formula & space group & system & functional & remark & result \\
\hline
Pd4La2As3Te & C222, no. 21 & - & DFT-PBEsol & - & electronic DOS in a window of about ±0.4 eV centered on the Fermi energy 0.464 states/eV per atom \\
Al3RhMg3Si2 & P31m, no. 157 & neutral Si vacancy (VSi), supercell of 54 atoms & DFT-HSE06 & doubtful & electronic DOS in a window of about ±0.4 eV centered on the Fermi energy 0.257 states/eV per atom \\
Zn5Cu2Rh & C2/m, no. 12 & neutral Rh-on-Zn antisite defect (RhZn) (next to 4 Cu, 2 Rh and 6 Zn), supercell of 32 atoms & DFT-r2SCAN & - & electronic DOS in a window of about ±0.4 eV centered on the Fermi energy 0.297 states/eV per atom \\
CoIr2Ru & I-4m2, no. 119 & - & OFR2 & - & electronic DOS in a window of about ±0.4 eV centered on the Fermi energy 1.251 states/eV per atom \\
Ir2LaMgGe2 & P-3m1, no. 164 & Ca incorporated on the La sublattice (CaLa), 1/6 substitution & HSEsol & - & electronic DOS in a window of about ±0.4 eV centered on the Fermi energy 0.358 states/eV per atom \\
W3TaSSe7 & Cm, no. 8 & - & optB88-vdW & doubtful: a reported test of magnetic order or of stability may not show what is said of it & electronic DOS in a window of about ±0.4 eV centered on the Fermi energy 0.286 states/eV per atom \\
GaMnGe & P4/nmm, no. 129 & vanadium incorporated on the Ga sublattice, 1/8 substitution & r2SCAN+rVV10 & doubtful & electronic DOS in a window of about ±0.4 eV centered on the Fermi energy 0.411 states/eV per atom; DOS spin polarization near EF -16.35 %; cell spin magnetic moment 23.45 μ_B; maximum site-projected spin moment 3.461 μ_B \\
In4SnMgS8 & R3m, no. 160 & Si incorporated on the In sublattice (SiIn) (4-fold site), 1/8 substitution & DFT (LDA) & - & electronic DOS in a window of about ±0.4 eV centered on the Fermi energy 0.213 states/eV per atom \\
δ′-NbN & - & Pb incorporated on the Nb sublattice (PbNb), 1/18 substitution & rev-vdW-DF2 & - & electronic DOS in a window of about ±0.4 eV centered on the Fermi energy 0.260 states/eV per atom \\
Mg3Pt4Zn & I4/mmm & neutral Pt-on-Mg antisite (next to 4 Mg and 8 Pt), 32-atom cell & DFT-r2SCAN & - & electronic DOS in a window of about ±0.4 eV centered on the Fermi energy 0.258 states/eV per atom \\
InCuY4 & P21/m, no. 11 & - & r2SCAN+SOC & - & electronic DOS in a window of about ±0.4 eV centered on the Fermi energy 0.869 states/eV per atom \\
Al2Ga6N5As3 & P1, no. 1 & neutral Ga-on-Al antisite defect (GaAl) (next to 4 N), supercell of 32 atoms & HSE12s & - & electronic DOS in a window of about ±0.4 eV centered on the Fermi energy 0.028 states/eV per atom \\
IrGe4 & P3121, no. 152 & Sc incorporated on the Ir sublattice (ScIr), with 11.1% scandium & DFT-HSE06 & doubtful: the cell isn't fully relaxed & electronic DOS in a window of about ±0.4 eV centered on the Fermi energy 0.209 states/eV per atom \\
In4Pd3Pt & R3, no. 146 & neutral Pd-on-In antisite defect (PdIn) (next to 6 In, 6 Pd and 1 Pt), supercell of 32 atoms & vdW-DF & - & electronic DOS in a window of about ±0.4 eV centered on the Fermi energy 0.389 states/eV per atom \\
Pt3Zr2Si4 & P21/c, no. 14 & - & r2SCAN+SOC & - & electronic DOS in a window of about ±0.4 eV centered on the Fermi energy 0.333 states/eV per atom \\
Mo5NbTi3 & Imm2, no. 44 & - & DFT-r2SCAN & - & electronic DOS in a window of about ±0.4 eV centered on the Fermi energy 1.016 states/eV per atom; mixing energy relative to Nb4Mo5 and Ti4Mo5 in the I4/mmm structure 3.327 meV atom⁻¹ \\
Al3Zr2 & Fdd2, no. 43 & Ti incorporated on the Zr sublattice (TiZr), 1/12 substitution & DFT-HSE06 & - & electronic DOS in a window of about ±0.4 eV centered on the Fermi energy 0.420 states/eV per atom \\
NiNb2 & P4/nmm, no. 129 & - & DFT-HSE06 & - & electronic DOS in a window of about ±0.4 eV centered on the Fermi energy 0.697 states/eV per atom \\
In5S7 & C2/m & neutral S vacancy (site 1 of 4), 36-atom cell & r2SCAN+SOC & - & electronic DOS in a window of about ±0.4 eV centered on the Fermi energy 0.154 states/eV per atom \\
Sn2Pt7Ba3 & C2/m, no. 12 & neutral Ba-on-Pt antisite defect (BaPt) (6-fold site), supercell of 36 atoms & DFT-r2SCAN & - & electronic DOS in a window of about ±0.4 eV centered on the Fermi energy 0.409 states/eV per atom \\
YPtCuGa2 & P4/nmm & Zr substituting for Y, 1 in 6 & DFT-HSE06 & - & electronic DOS in a window of about ±0.4 eV centered on the Fermi energy 0.420 states/eV per atom \\
6R-TaS2 & - & Ni incorporated on the Ta sublattice (NiTa) (site 2 of 2), 1/8 substitution & vdW-DF-cx & - & electronic DOS in a window of about ±0.4 eV centered on the Fermi energy 0.412 states/eV per atom \\
MgSr2Ba & C2/m, no. 12 & neutral Sr-on-Ba antisite defect (SrBa), supercell of 32 atoms & HISS & - & electronic DOS in a window of about ±0.4 eV centered on the Fermi energy 0.959 states/eV per atom \\
SnAg7Au3 & P3m1, no. 156 & neutral interstitial Sn (Sn_{i}), supercell of 33 atoms & DFT-r2SCAN & - & electronic DOS in a window of about ±0.4 eV centered on the Fermi energy 0.278 states/eV per atom \\